Within r2SCAN molecular dynamics, the recoil ejection of S from the surface of monolayer of MoS2, then modified (S replaced by 2 O: 2.9 per nm²) (kick along the outward normal to the S atom, which has 4 S-Mo bonds to the surface and lies 2.17 Å below the highest atom, 1.40 nm² cell at 0 K) (remark: not checked against measurements; it passes close to another atom) is found to have a threshold recoil energy Eth of 7.56 eV and a recoil threshold energy normalised by the frozen-atom removal energy of 1.31.
Pca2₁ Hf0.5Zr0.5O2 with Ga on 6.25% and P on 6.25% of the cation sites (stress-free, one quasi-random Hf14Zr14Ga2P2O64 cell, single domain, axis 1 the long one and 3 along the polarization as counted from fluorite) was studied in DFT-LDA (remark: not checked against measurements), where its stress-form piezoelectric constant (e31) equals -0.85 C m⁻², its stress-form piezoelectric constant (e32) equals -1.14 C m⁻², its stress-form piezoelectric constant (e15) equals -0.01 C m⁻² and its stress-form piezoelectric constant (e24) equals 0.78 C m⁻².
Within harmonic transition-state theory on RPBE//rev-vdW-DF2, HCOOH(ads) → CHOH(ads) + O(ads) on Ru(10-15) at a PhEt precoverage of 1.8 nm⁻² (1.69 nm² cell, PhEt: ethylbenzene) is found to have a log10 of the reverse rate constant in s⁻¹ at 300 °C, per site at unit coverages of -2.8.
Within HSE06//r2SCAN+rVV10, AlN(0001) with a 3/4 ratio of F to top-layer Al, after replacement of 1.0 N per nm² with 3 F per N (1.00 nm² cell) (remark: a rebuilt layer, which a real surface needn't reach; the polar slab has an unscreened field) is found to have an E_HOMO of the slab's top half (vs. vacuum level) of -9.49 eV and a lowest unoccupied state in the upper half of the slab, referenced to the vacuum level of -3.77 eV.
Within LAK with a full core hole on r2SCAN geometries, an O atom (neighbours Zn at 1.89 Å (which has 4 O), Zn at 1.90 Å (4 O), Zn at 2.05 Å (4 O), Zn at 2.05 Å (4 O)) in amorphous InGaZnO_x (In/Ga/Zn molar ratio 1/3/6) (defect-free, quenched sample 7, 1 eV broadening, energy scale calibrated to ZnO's measured peak) (remark: such values missed their lab check; a learned potential made the glass) is found to have an O K-edge onset energy (σ = 0.25 Mb) of 531.82 eV, a center of gravity of the O K-edge absorption from 528 to 548 eV of 538.89 eV, an O K-edge NEXAFS peak position (1st of 3) of 533.7 eV, an O K-edge NEXAFS peak energy (2nd peak out of 3) of 536.5 eV and an O K-edge absorption peak energy (3rd of 3 peaks) of 543.5 eV.
Li on the Al site in V2AlC (P63/mmc) was studied in optB86b-vdW on r2SCAN geometries (remark: not checked against measurements), where its dissolution energy of Li with elemental bulk Li and Al as reference states equals 1.31 eV.
Within LAK on r2SCAN geometries, an O atom (neighbours Zn at 2.00 Å (which has 4 O), Zn at 2.01 Å (4 O), Zn at 2.06 Å (4 O), In at 2.06 Å (4 O); 2.26 Å from the defect) at an O vacancy (charge +2; the missing O was bonded to 2 In and 2 Zn; nearest metals Zn at 2.2 Å, In at 2.5 Å, In at 2.6 Å, Zn at 2.7 Å and Zn at 3.1 Å) in In-Zn-O in the amorphous phase (In:Zn at. ratio 1:2) (remark: such values missed their lab check; a learned potential made the glass; the sign means little, as η is near 1) is found to have a ¹⁷O quadrupole coupling constant (C_Q) of 1.46 MHz and an EFG asymmetry parameter η of 0.99.
Within r2SCAN with a full core hole, an O atom (of a hydroxyl; neighbours Zn at 1.92 Å (which has 4 O), Zn at 2.11 Å (4 O), Zn at 2.21 Å (4 O); H at 0.976 Å; 0.98 Å from the defect) at interstitial H (charge +1; as a hydroxyl; nearest metals Zn at 2.4 Å, Zn at 2.4 Å, Zn at 2.4 Å, Zn at 2.7 Å and Ga at 2.7 Å) in Ga-Zn-O in the amorphous phase (Ga:Zn at. ratio 1:1) (remark: such values missed their lab check; a learned potential made the glass) is found to have an O K-edge absorption onset shift relative to the same atom without the defect of 1.86 eV and a shift in the center of gravity of the O K-edge absorption relative to the same atom without the defect of 0.93 eV.